DFT results

Ta2Nb3WC6 in No. 156 was studied in r²SCAN, where its density of electronic states g(E) within roughly 0.4 eV on either side of the Fermi level equals 0.364 states/eV per atom. Within GGA-PBEsol, MgIn2SnAs4 in No. 121 (remark: without LO-TO splitting) is found to have a highest phonon wavenumber at q = 0 (without LO–TO splitting) of 287 cm-1.